With ωB97X-D3(BJ), we obtain for the gas-phase reaction HfCp2Cl2 + Si(NH2)3 → HfCp2Cl + SiCl(NH2)3 (second reactant: a molecular model of a K centre, which is a threefold Si with an unpaired electron; surface modeled: silicon nitride) a q_Hf (Hirshfeld, product 1) of 0.39 e, a Si-Cl distance (new bond, second product) of 2.07 Å, a Mayer bond index for the Si-Cl bond formed in the second product of 1.10 and a Hirshfeld charge of the silicon atom in the second product of 0.44 e.
Calculations on the gas-phase reaction HfI4 + Si(OSiH3)3 → HfI3 + SiI(OSiH3)3 (second reactant: a molecular model of an E′ centre, which is a threefold Si with an unpaired electron; surface modeled: silica) with ωB97X-D3(BJ) yield a q_Hf (Hirshfeld, product 1) of 0.37 e, a Si-I distance (new bond, second product) of 2.43 Å, a Mayer bond index for the Si-I bond formed in the second product of 1.07 and a Hirshfeld atomic charge of silicon at the reaction centre in the second product of 0.53 e.